Formula, Symmetry, Theory, Energy at which direct absorption first reaches 1 per micrometre [eV], Calculated blueshift of the absorption onset from the bandgap [eV], Energy at which direct absorption first reaches 10 per micrometre [eV], Absorption coefficient at 589 nm from direct transitions [per μm], Photovoltaic efficiency limit of a 0.5 μm film from direct optical transitions [%]
MgGaAlO4, P4122, r2SCAN shifted to the HSE06 gap, 5.60, 0.01, 6.24, 0.00, 0.0
trigonal YF3, "P-3c1, no. 165", r2SCAN shifted to the HSE06 gap, 10.27, 0.25, 10.49, 0.00, 0.0
triclinic C6H20CoN2O12, "P-1, no. 2", r2SCAN+U+rVV10 shifted to the HSE06 gap, 5.54, 0.70, 6.59, 0.00, 0.0
57R-SiC, R3m, r2SCAN shifted to the HSE06 gap, 4.53, 1.80, 5.61, 0.00, 0.0
triclinic C12H9Cl4NO, "P-1, no. 2", r2SCAN+rVV10 shifted to the HSE06 gap, 4.47, 0.00, 4.53, 0.00, 0.0
Cd3UO6, R-3, r2SCAN shifted to the HSE06 gap, 3.79, 0.15, 4.48, 0.00, 0.4
rhombohedral MnSi(BO3)2, "R-3, no. 148", r2SCAN+U shifted to the HSE06 gap, 6.41, 0.11, 7.82, 0.00, 0.0
CrZrSbO6, P42nm, r2SCAN+U shifted to the HSE06 gap, 4.53, 0.27, 5.71, 0.00, 0.0
orthorhombic C3H4AgN3, "Pna2_1, no. 33", r2SCAN+rVV10 shifted to the HSE06 gap, 5.35, 0.05, 5.78, 0.00, 0.0
monoclinic C16H10N4, "C2, no. 5", r2SCAN+rVV10 shifted to the HSE06 gap, 3.14, 0.01, 3.36, 0.00, 3.1
monoclinic Ba3Al10TiO20, "C2/m, no. 12", r2SCAN shifted to the HSE06 gap, 5.27, 0.16, 5.70, 0.00, 0.0
FrTaBr6, C2/c, r2SCAN+rVV10 shifted to the HSE06 gap, 3.08, 0.11, 3.15, 0.00, 3.6
triclinic C7H14Ag2N4S2, "P-1, no. 2", r2SCAN+rVV10 shifted to the HSE06 gap, 4.76, 0.52, 5.31, 0.00, 0.0
hexagonal RbV3O6(SeO3)2, "P6_3, no. 173", r2SCAN shifted to the HSE06 gap, 4.18, 0.14, 4.52, 0.00, 0.0
triclinic V2OF5, "P1, no. 1", r2SCAN+U shifted to the HSE06 gap, 2.94, 0.03, 3.34, 0.00, 5.2
monoclinic K2Mn3F8, "C2/m, no. 12", r2SCAN+U shifted to the HSE06 gap, 5.90, 1.56, 8.50, 0.00, 0.0
RbCdInF6, Imma, r2SCAN shifted to the HSE06 gap, 6.64, 1.27, 7.23, 0.00, 0.0
rhombohedral Li4OsH6, "R-3c, no. 167", r2SCAN shifted to the HSE06 gap, 4.28, 0.27, 4.68, 0.00, 0.0
monoclinic C10H18O4, "P2_1/c, no. 14", r2SCAN+rVV10 shifted to the HSE06 gap, 7.33, 0.37, 8.20, 0.00, 0.0
orthorhombic LiBr·H2O, "Pmma, no. 51", r2SCAN+rVV10 shifted to the HSE06 gap, 5.95, 0.17, 6.63, 0.00, 0.0
monoclinic RbYCo2Cl8, "C2/m, no. 12", r2SCAN+U+rVV10 shifted to the HSE06 gap, 4.65, 0.27, 4.78, 0.00, 0.0
Cs3Tl(SeO4)2, P-3m1, r2SCAN shifted to the HSE06 gap, 5.90, 0.88, 5.98, 0.00, 0.0
Cs2NaTiOF5, I4mm, r2SCAN shifted to the HSE06 gap, 5.98, 0.04, 6.85, 0.00, 0.0
Cs2AlBSe4, C2, r2SCAN+rVV10 shifted to the HSE06 gap, 4.17, 0.51, 4.71, 0.00, 0.0